Computed values

Formula  Case  Method  Shortest bond from adsorbate F to surface Mo [Å]
F2 on Mo(110) precovered with 0.5 ML O in threefold hollow sites, (2×1) cell  coverage 0.89 per nm², reacted: split into 2 × F (on Mo), 1 F-F bond opened  vdW-DF2  2.16